Calculated properties

Crystal & Case & Functional & Remark & Thermochemical threshold E$_{th}$(0 K) [eV] \\
\hline
gas-phase dissociative ionization e⁻ + LaCl2(SMe) → LaCl2 + SMe⁺ (rearranged) + 2 e⁻ & - & PBE0-D3(BJ)//ωB97X-D3(BJ) & not checked against measurements & 11.67 \\
the gas-phase dissociative ionization e⁻ + MgCpPh → MgCp + Ph⁺ + 2 e⁻ & - & B2GP-PLYP-D3(BJ)//ωB97X-D3(BJ) & not checked against measurements & 11.37 \\
gas-phase dissociative electron attachment e⁻ + LaH(NMe2)2 → La(NMe2)2⁻ + H & - & r2SCAN-D4//ωB97X-D3(BJ) & not checked against measurements & 2.37 \\
gas-phase ion-pair formation e⁻ + AlMe(acac) → AlMe⁺ + acac⁻ + e⁻ & acac: acetylacetonato & CCSD(T)//ωB97X-D3(BJ) & not checked against measurements & 9.11 \\
gas-phase dissociative ionization e⁻ + Hf(NMe2)4 → Hf(NMe2)3 + NMe2⁺ (rearranged) + 2 e⁻ & - & PBE0-D3(BJ)//ωB97X-D3(BJ) & not checked against measurements & 9.84 \\
gas-phase ion-pair formation e⁻ + GaCl2(iPr-amd) → GaCl(iPr-amd)⁺ + Cl⁻ + e⁻ & iPr-amd: N,N'-diisopropylacetamidinato & B2GP-PLYP-D3(BJ)//ωB97X-D3(BJ) & not checked against measurements & 6.87 \\
gas-phase dissociative electron attachment e⁻ + Y(NEtMe)2(OH) → Y(NEtMe)2 + OH⁻ & - & r2SCAN-D4//ωB97X-D3(BJ) & not checked against measurements & 3.64 \\
gas-phase dissociative electron attachment e⁻ + InCl3(NHMe2) → InCl2(NHMe2) + Cl⁻ & - & CCSD(T)//ωB97X-D3(BJ) & not checked against measurements & 0.56 \\
gas-phase dissociative electron attachment e⁻ + AsMe2(NHtBu) → AsMe2⁻ + NHtBu & - & B2GP-PLYP-D3(BJ)//ωB97X-D3(BJ) & not checked against measurements & 2.12 \\
the gas-phase dissociative ionization e⁻ + SeMe(NiPr2) → Se(NiPr2)⁺ + CH3 + 2 e⁻ & - & CCSD(T)//ωB97X-D3(BJ) & not checked against measurements & 9.33 \\
gas-phase ion-pair formation e⁻ + Ni(OH)(dmamp) → Ni(OH)⁻ + dmamp⁺ (rearranged) + e⁻ & dmamp: 1-dimethylamino-2-methyl-2-propoxo & ωB97M-V//ωB97X-D3(BJ) & not checked against measurements; a ground state's spin is unsure & 8.11 \\
gas-phase dissociative ionization e⁻ + Cr(CO)5(CNMe) → Cr(CO)5 + CNMe⁺ + 2 e⁻ & CNMe: methyl isocyanide & r2SCAN-D4//ωB97X-D3(BJ) & - & 13.14 \\